DFT results

1. rhombohedral Co3IrGe3Sb6Se3 (R-3), (02-21) slab: learned potential, on a structure that it relaxed and DFT didn't machine-learning force field (MLFF) adsorption energy ΔE_ads of H at a geometry relaxed only with the MLFF -0.16 eV
2. rhombohedral MnCo2Al4 (R-3m): r2SCAN ρ 5.05 g/cm³, energy relative to competing phases 22 meV/atom, cohesive energy 4.27 eV/atom, Fermi-level density of states 0.33 per eV per atom
3. monoclinic HfZr2C2 (C2/c): r2SCAN E_form -0.85 eV/atom
4. La5RhTe4 (C2/m): r²SCAN+rVV10 volume per atom 32.6 Å³/atom
5. SrCa(CO3)2 (Pmc21), (101) surface: r2SCAN surface energy per unit area 0.79 J m-2
6. monoclinic LiVO2(OH)2 (C2): r²SCAN+rVV10 computed energy band gap 3.40 eV
7. monoclinic KRh2GeO6 (P21/m): r2SCAN rigidity modulus 36 GPa, Young's modulus (Y) 92 GPa
8. Sr16Au2Zr3Ti11O48 (P1): r²SCANh volume per atom 12.4 Å³/atom